RS-DDH gives a neutral Br vacancy in Sr2SbBr (space group R-3m) (28-atom cell) (remark: doubtful) a computed widest band gap in the vicinity of the Fermi level of 0.832 eV and a total spin moment per cell of 1 Bohr magnetons.
HSE06 hybrid DFT predicts that a sheet of Sc2Se3 has a computed widest band gap in the vicinity of the Fermi level of 2.345 eV and a computed E_LUMO − E_HOMO of 2.345 eV.
HSE06 hybrid DFT gives a neutral In vacancy (site 1 of 2) in sodium scandium indium chloride (NaScIn2Cl6) (space group R3) (30-site supercell) a computed widest band gap in the vicinity of the Fermi level of 2.085 eV, a computed E_LUMO − E_HOMO of 0.969 eV, a total spin moment per cell of 0.999 Bohr magnetons and a largest atomic spin magnetic moment of 0.447 Bohr magnetons.
HSE06 hybrid DFT gives a neutral K vacancy (next to 4 Se and 2 Te) in K3NbSe2Te2 (space group Fmm2) (32-site supercell) a computed widest band gap in the vicinity of the Fermi level of 1.990 eV and a computed E_LUMO − E_HOMO of 0.000 eV.